HSE06 on r2SCAN geometries run on underdense amorphous InGaZnO₄ of density 5.24 g/cm³, In atom (bonded to 5 O; 3.09 Å from the defect) at interstitial H (charge -1; as H on metal; nearest metals Zn at 1.6 Å, Zn at 2.6 Å, Ga at 2.7 Å, Zn at 3.1 Å and In at 3.1 Å) (remark: such values missed their lab check, which had only other elements; a learned potential made the glass; usually not the lowest form at this charge) finished: quadrupole coupling C_Q of ¹¹⁵In = 174 MHz
HSE06 on r2SCAN geometries run on a-InGaZnO (In:Ga:Zn = 4:1:1), In atom (bonded to 6 O; to 5 O without the defect; 3.14 Å from the defect) at interstitial H (charge -1; as a hydroxyl; nearest metals Ga at 2.5 Å, In at 2.6 Å, In at 2.7 Å, Ga at 2.8 Å and In at 3.1 Å) (remark: such values missed their lab check, which had only other elements; a learned potential made the glass; metals trap two of the electrons, and in HSE06 such forms are almost never as stable as charge +1; includes a lasting rearrangement of the glass; the sign means little, as η is near 1) finished: quadrupole coupling C_Q of ¹¹⁵In = -176 MHz
HSE06 on r2SCAN geometries run on amorphous In-Ga-Zn oxide (In:Ga:Zn = 10:1:1), In atom (neighbours O at 2.00, 2.06, 2.11 and 2.23 Å; nearest metal In at 3.28 Å; 2.29 Å from the defect) at an O vacancy (charge +2; the missing O was bonded to 4 In; nearest metals In at 2.1 Å, In at 2.3 Å, In at 2.7 Å, In at 2.9 Å and In at 3.2 Å) (remark: such values missed their lab check, which had only other elements; a learned potential made the glass) finished: quadrupole coupling C_Q of ¹¹⁵In = -429 MHz, field-gradient asymmetry η = 0.40
LAK on r2SCAN geometries run on a-InGaZnO (In:Ga:Zn = 3:1:1), In atom (bonded to 5 O; 3.55 Å from the defect) at an O vacancy holding one H (charge +1; as H on metal; the missing O was bonded to 2 In, 1 Ga and 1 Zn; nearest metals Ga at 1.9 Å, In at 2.4 Å, In at 2.5 Å, Zn at 2.6 Å and In at 3.4 Å) (remark: such values missed their lab check, which had only other elements; a learned potential made the glass) finished: quadrupole coupling C_Q of ¹¹⁵In = 187 MHz
r²SCAN run on amorphous In-Ga-Zn oxide (In:Ga:Zn = 5:1:6), In atom (bonded to 5 O; 3.97 Å from the defect) at an O vacancy holding two H (charge +2; as one H on metal and a hydroxyl; the missing O was bonded to 3 In; nearest metals In at 2.0 Å, In at 2.3 Å, In at 2.6 Å, In at 2.9 Å and In at 3.3 Å) (remark: such values missed their lab check, which had only other elements; a learned potential made the glass) finished: quadrupole coupling C_Q of ¹¹⁵In = 158 MHz, field-gradient asymmetry η = 0.54
r2SCAN with semicore states run on amorphous In-Ga-Zn oxide (In:Ga:Zn = 3:1:2), In atom (bonded to 7 O at 2.10 to 2.64 Å), defect-free, quenched sample 7 (remark: such values missed their lab check, which had only other elements; a learned potential made the glass) finished: quadrupole coupling C_Q of ¹¹⁵In = 288 MHz
HSE06 on r2SCAN geometries run on a-In-Ga-O (cation ratio In:Ga = 1:1), In atom (bonded to 6 O; 2.46 Å from the defect) at an O vacancy (charge 0; the missing O was bonded to 1 In and 2 Ga; nearest metals Ga at 1.7 Å, Ga at 1.7 Å, In at 2.5 Å, In at 2.9 Å and Ga at 3.2 Å) (remark: such values missed their lab check, which had only other elements; a learned potential made the glass) finished: quadrupole coupling C_Q of ¹¹⁵In = -323 MHz
LAK on r2SCAN geometries run on a-InGaZnO (In:Ga:Zn = 1:3:2), In atom (bonded to 4 O and 1 H; to 5 O without the defect; 1.99 Å from the defect) at an O vacancy holding one H (charge +1; as H on metal; the missing O was bonded to 2 In, 1 Ga and 1 Zn; nearest metals In at 2.1 Å, In at 2.2 Å, Ga at 2.2 Å, Zn at 2.6 Å and Zn at 3.6 Å) (remark: such values missed their lab check, which had only other elements; a learned potential made the glass) finished: quadrupole coupling C_Q of ¹¹⁵In = -129 MHz
r2SCAN with semicore states run on amorphous In-Ga-Zn oxide (In:Ga:Zn = 5:1:3), In atom (bonded to 6 O at 2.04 to 2.41 Å) (the lower in coupling of 2 such), defect-free, quenched sample 4 (remark: such values missed their lab check, which had only other elements; a learned potential made the glass) finished: quadrupole coupling C_Q of ¹¹⁵In = -371 MHz
HSE06 on r2SCAN geometries run on amorphous In-Ga-Zn oxide (In:Ga:Zn = 2:3:1), In atom (bonded to 5 O; 3.90 Å from the defect) at an O vacancy holding one H (charge -1; as H on metal; the missing O was bonded to 1 In and 2 Ga; nearest metals Ga at 1.8 Å, Ga at 1.8 Å, In at 2.1 Å, Ga at 3.6 Å and Ga at 3.6 Å) (remark: such values missed their lab check, which had only other elements; a learned potential made the glass; it may ionize in a larger cell; metals trap two of the electrons, and in HSE06 such forms are almost never as stable as charge +1) finished: quadrupole coupling C_Q of ¹¹⁵In = -153 MHz
r²SCAN run on amorphous In-Ga-Zn oxide (In:Ga:Zn = 2:1:1), In atom (bonded to 5 O at 2.08 to 2.28 Å), defect-free, quenched sample 1 (remark: such values missed their lab check, which had only other elements; a learned potential made the glass; the sign means little, as η is near 1) finished: quadrupole coupling C_Q of ¹¹⁵In = 141 MHz, field-gradient asymmetry η = 0.91
r2SCAN with semicore states run on a-In₂O₃, In atom (bonded to 5 O at 2.05 to 2.22 Å), undefected host, quenched structure no. 1 (remark: such values missed their lab check, which had only other elements; a learned potential made the glass) finished: quadrupole coupling C_Q of ¹¹⁵In = 184 MHz
LAK on r2SCAN geometries run on amorphous In-Ga-Zn oxide (In:Ga:Zn = 4:2:3), In atom (bonded to 6 O; to 7 O without the defect; 3.45 Å from the defect) at an O vacancy (charge 0; the missing O was bonded to 2 In and 2 Zn; nearest metals In at 2.1 Å, Zn at 2.1 Å, Zn at 2.6 Å, In at 3.2 Å and In at 3.5 Å) (remark: such values missed their lab check, which had only other elements; a learned potential made the glass; it may ionize in a larger cell; includes a lasting rearrangement of the glass) finished: quadrupole coupling C_Q of ¹¹⁵In = 134 MHz
r2SCAN with semicore states run on a-InGaZnO (In:Ga:Zn = 2:2:1), In atom (bonded to 6 O at 2.08 to 2.26 Å), undefected host, quenched structure no. 2 (remark: such values missed their lab check, which had only other elements; a learned potential made the glass) finished: quadrupole coupling C_Q of ¹¹⁵In = -261 MHz
r²SCAN run on a-In-Ga-O (cation ratio In:Ga = 3:1), In atom (bonded to 5 O and 1 H; to 5 O without the defect; 2.18 Å from the defect) at interstitial H (charge -1; as H on metal; nearest metals In at 1.8 Å, In at 2.2 Å, In at 2.5 Å, In at 3.0 Å and In at 3.1 Å) (remark: such values missed their lab check, which had only other elements; a learned potential made the glass; usually not the lowest form at this charge) finished: quadrupole coupling C_Q of ¹¹⁵In = 355 MHz, field-gradient asymmetry η = 0.18
HSE06 on r2SCAN geometries run on amorphous In-Ga-Zn oxide (In:Ga:Zn = 3:2:1), In atom (bonded to 6 O; 3.82 Å from the defect) at interstitial H (charge -1; as a hydroxyl; nearest metals Zn at 2.5 Å, Ga at 2.5 Å, In at 2.7 Å, In at 2.8 Å and Ga at 3.0 Å) (remark: such values missed their lab check, which had only other elements; a learned potential made the glass; metals trap two of the electrons, and in HSE06 such forms are almost never as stable as charge +1) finished: quadrupole coupling C_Q of ¹¹⁵In = 183 MHz
HSE06 on r2SCAN geometries run on a-InGaZnO (In:Ga:Zn = 1:1:2), In atom (bonded to 4 O and 1 H; to 4 O without the defect; 1.93 Å from the defect) at interstitial H (charge -1; as H on metal; nearest metals Zn at 1.8 Å, In at 1.9 Å, Zn at 2.9 Å, Ga at 3.0 Å and Zn at 3.2 Å) (remark: such values missed their lab check, which had only other elements; a learned potential made the glass; usually not the lowest form at this charge) finished: quadrupole coupling C_Q of ¹¹⁵In = 148 MHz
HSE06 on r2SCAN geometries run on a-In-Zn-O (cation ratio In:Zn = 1:1), In atom (bonded to 6 O; 3.66 Å from the defect) at an O vacancy (charge +2; the missing O was bonded to 4 In; nearest metals In at 2.3 Å, In at 2.3 Å, In at 2.3 Å, In at 2.5 Å and In at 3.3 Å) (remark: such values missed their lab check, which had only other elements; a learned potential made the glass; the structure isn't a minimum in HSE06; includes a lasting rearrangement of the glass) finished: quadrupole coupling C_Q of ¹¹⁵In = -153 MHz